Calculated properties

compound, case, functional, length of the longest C-O bond within the adsorbed species [Å], length of the longest Ru-C bond within the adsorbed species [Å]
Ru(acac)2(CO)2 adsorbed on Ru(10-15) precovered with 5.9 Si per nm², "1.69 nm² cell, acac: acetylacetonate", rev-vdW-DF2, 1.35, 2.21